Compound	Symmetry	Case	Theory	Electronic density of states near the Fermi level (within about 0.4 eV) [states/eV per atom]
rhombohedral cadmium mercury oxide (Cd₂HgO₃)	R3̄m, #166	bismuth dopant on a cadmium site, 1 in every 8 substituted	PBEsol	0.168